Q: What does DFT-r2SCAN give for W5Si3 on InAs(001)?
A: The γ_int is 1.50 J m-2.

Q: What does r2SCAN+rVV10 give for a film of Ag(111) on YOF(0001)?
A: The interfacial separation is 2.70 Å.

Task: estimate the HSE06 with spin–orbit coupling result for Al0.75Ga0.25As/GaAs0.9375Sb0.0625 on GaAs(001).
Answer: conduction band offset ΔE_c (positive if lower in Al₀.₇₅Ga₀.₂₅As) -0.277 eV, valence band offset ΔE_v (positive if lower in GaAs₀.₉₃₇₅Sb₀.₀₆₂₅) -0.550 eV, calculated E_g(Al₀.₇₅Ga₀.₂₅As) 1.961 eV and calculated E_g(GaAs₀.₉₃₇₅Sb₀.₀₆₂₅) 1.133 eV

Q: What does r2SCAN+rVV10 with HSE06 band edges give for P6₃/mmc Ru(10-11) on a F-43m ZnS(110) substrate (remark: this method failed a lab check: a barrier's change between two metals on one substrate)?
A: The n-SBH is 0.87 eV and the p-SBH is 2.54 eV.

Task: estimate the DFT-r2SCAN result for the ReTc/a-HfO₂ interface (remark: a learned potential made the glass; this method failed a lab check: effective work function on HfO₂).
Answer: effective workfunction Φ_eff 4.069 eV

Task: estimate the r2SCAN+rVV10 with HSE06 band edges result for a bilayer with CdI₂ on top of Cu₂WS₄ (remark: this method failed a lab check: barrier for holes).
Answer: valence band offset ΔE_v (positive if lower in CdI₂) 0.307 eV

Task: estimate the r2SCAN+rVV10 with HSE06 band edges result for the I-42d CuBS₂(110)/Pnnm RuAs₂(010) heterointerface.
Answer: valence band offset ΔE_v (positive if lower in RuAs₂) -0.58 eV and conduction band offset ΔE_c (positive if lower in RuAs₂) 1.16 eV

Q: What does r2SCAN+rVV10 give for a bilayer with Bi₂Te₂Se on top of SnS?
A: The interlayer binding energy is 17.74 meV Å⁻², the interlayer spacing is 3.404 Å and the dipole-induced potential step at the interface is 0.067 eV.